Task: estimate the rev-vdW-DF2 result for Rh(CH2CHCH2)(CO)2* dissociation into Rh(CH2CHCH2)(CO)* and CO* on O-precovered Rh(111) (7.9 O/nm²) (surface cell area 1.01 nm²) (remark: this method missed its lab check on clean surfaces' barriers; the saddle has no imaginary mode on a rigid slab; the layer rearranges into a higher form than its reference, and a lower one may exist; the search may have missed a lower arrangement of the layer).
Answer: Ea,app (from the gas-phase reactant) -1.51 eV and coverage-induced shift of the transition-state energy from its clean-surface value, both relative to the gas phase 1.51 eV